{"compound": "TiSi2O6", "space_group": "Pbcn, #60", "system": "ion: Cu, by: interstitial, directions: 1", "method": "r2SCAN (on a learned potential's structures, which DFT didn't relax again where its forces were small, with any size correction from that potential's own relaxations)", "migration barrier for interstitial Cu along the easiest path [eV]": 1.68}